First-principles data

RPBE//r²SCAN+rVV10 run on bixbyite In₂O₃(111) ALD starting surface with 3.4 bridging hydroxyls (OH) per nm², reaction O-H* + InBr3 → O-InBr2* + HBr (first ligand exchange), A = 1.78 nm² per surface cell (remark: not checked against measurements) finished: binding energy before reaction (negative if bound) = -0.76 eV, net reaction energy including product desorption, from separated reactants to separated products = 0.46 eV, reaction energy ΔE, separated reactants → separated products, at the most favorable site found = 0.20 eV, reaction energy ΔE, separated reactants → adsorbed products (before desorption) = 0.53 eV, energy needed to release the adsorbed product into the gas phase = -0.07 eV
ωB97X-D3(BJ) run on encounter complex in the gas-phase protolytic reaction of BBr₂OCH₃ with CH₃OH yielding BBr(OCH₃)₂ and HBr, singlet state finished: d(H–Br) for the bond formed by the reaction = 2.80 Å, hydrogen-bromine bond order from Mayer analysis for the bond that the reaction forms = 0.00
HSE06 ΔSCF on r²SCAN+rVV10 geometries run on am-HfO₂ with a surface F concentration of 6.7 at./nm², surface Hf atom (bonded to 7 O, and to O of the adsorbate; 4.6 Å below the adsorbate-free surface's top heavy atom) beside reacted HCOOH (split into CHO2 (on Hf) and H (on O)), coverage 0.84 × 10¹⁴ cm⁻² (remark: its lab check passed, but had no case like this; one small patch, and a learned potential made the glass; the surface is metastable, as it has a lower form; other products may be lower; less sure for a transition metal in a compound) finished: binding energy offset of the hafnium 4f7/2 photoemission peak from the substrate's own peak = -0.18 eV
r²SCAN-D4//ωB97X-D3(BJ) run on gas-phase dissociative electron attachment e⁻ + ScCp2Br → ScCp2⁻ + Br (remark: not checked against measurements; a ground state's spin is unsure) finished: thermochemical threshold at 0 K = 4.21 eV
LDA run on zinc blende AlN with Be on 8.33% of the cation sites and Zr on 8.33% of the cation sites, stress-free, one quasi-random Al40Be4Zr4N48 cell (remark: not checked against measurements) finished: a-axis length = 4.363 Å
HSE06 run on interstitial N₂ molecule in a-InZnO with In:Zn = 5:1 (remark: a learned potential made the glass; not checked against measurements; a lower hop is often missed; one hop doesn't show how mobile it is) finished: scatter (one standard deviation) among sites beside voids of the barrier for the easiest single jump of N₂ to another position in charge state 0 = 0.84 eV
TASK run on Si vacancy with added 2 H near the interface of pseudomorphic Si0.5Ge0.5 on Si(001), 3.4 Å from interface 1 on the Si side (remark: one site in one model; one charge is only metastable; the same calculation in HSE06 missed its lab check) finished: ε(-1/-2) − E_VBM, Si₀.₅Ge₀.₅ = 0.78 eV
r²SCAN run on amorphous Ga-Zn oxide (Ga:Zn = 2:1), Ga atom (bonded to 4 O; 3.80 Å from the defect) at an O vacancy (charge 0; the missing O was bonded to 2 Ga and 1 Zn; nearest metals Zn at 1.6 Å, Ga at 1.7 Å, Ga at 2.4 Å, Ga at 3.1 Å and Ga at 3.2 Å) (remark: not checked against measurements; a learned potential made the glass; with the core hole its sign may differ) finished: Ga 1s BE shift (initial state only) vs. mean Ga BE of the defect-free film = -0.14 eV, Ga 1s binding energy shift without final-state effects, relative to the same atom in the absence of the defect = -0.18 eV